* Aurivillius-phase strontium bismuth tantalum oxide (space group No. 36), tungsten atom occupying a strontium lattice site: DD-RSH-CAM nearest-neighbor W-O distance (charge state +4) 1.71 angstrom, W off-site displacement, q = +4 0.73 angstrom, nearest-neighbor W-O distance (charge state +3) 1.72 angstrom, W off-site displacement, q = +3 0.67 angstrom, nearest-neighbor W-O distance (charge state +2) 1.99 angstrom, W off-site displacement, q = +2 0.96 angstrom